Simulation summary

2H-stannic sulfide [P-3m1], Bi on the Sn site (Bi_Sn), under -2.4% of biaxial strain in the (0001) plane, 1 in 9 by PBE+D3(BJ) => substitutional energy 1.54 eV
SnTiW2S8 [C2/m] by r²SCAN (remark: doubtful: the cell and its end members may not have kept one structure) => mixing enthalpy with respect to Imma WSnS4 and Imma WTiS4 -7.353 meV per atom
MoV2NbO6 [R3], Ti on the Nb site (Ti_Nb), 1 in 4 by PBEsol (remark: doubtful) => a 4.843 Å, cell parameter along the c axis 15.10 Å, average bond length at the dopant site (6 nearest neighbors) 2.002 Å, relative change in volume per atom -0.772 %
RhRu3 [Cmcm] by PET-OMAD-S (machine-learned potential) => softest optical mode frequency at q = 0 (negative if unstable) 137.7 cm^-1
sodium lanthanum oxide(001) slab [I4_1/amd], 11.4 Å film by MACE-MPA-0 (machine-learned potential) => surface energy γ 0.51 J/m²
TaW [Pm-3m], (110) surface, 6.9 Å film by WC => near-Fermi-level density of states (DOS, window half-width ≈ 0.2 eV) 0.925 states/eV per atom
niobium monophosphide(110) slab [I4_1md], 3.5 Å film by PBE => surface energy γ 2.07 J/m²
SiGe7 [P-43m] by Tersoff (force field) => largest normal-mode wavenumber at the simulation cell's Brillouin-zone center 411.4 cm^-1, mixing energy relative to Ge and Si in the Fd-3m structure 3.595 meV per atom
InAl5P6(010) slab [Cm], 11.7 Å film by PBEsol => E_vac − E_VBM 5.67 eV
IrPtSi2 [P21/m], (001) surface, 18.1 Å film by r2SCAN+SOC => computed band gap 0.00 eV
Pd2GaSb [Pmn21] by PBE => near-Fermi-level density of states (DOS, window half-width ≈ 0.2 eV) 0.259 states/eV per atom
GeSiO4(001) slab [P2/c], 9.3 Å film by r²SCAN (remark: doubtful: it includes the strain energy of another functional's geometry) => surface energy γ 1.51 J/m²